Calculated properties

* HoRuGe (Pnma), (101) surface: r²SCAN (remark: on (101), next to Ho and Ru) energy of dissociatively adsorbed CH4 with adjacent fragments, using the r²SCAN functional -0.65 eV
* 10H-silicon carbide (P3m1): r2SCAN+rVV10 G 202 GPa, Young's modulus 469 GPa [lab value: SiC (phase not stated): shear modulus = 170 GPa (ceramic, sintered plate, average of nine points, ultrasonic pulse-echo), Young's modulus = 450 GPa (ceramic, 298 K)]